Computed values

Cd2K2Rb2SiSn (Amm2); r2SCAN0 (remark: doubtful: it includes the strain energy of another functional's geometry); mixing enthalpy with respect to Amm2 RbKCdSn and Amm2 RbKCdSi: 0.602 meV/atom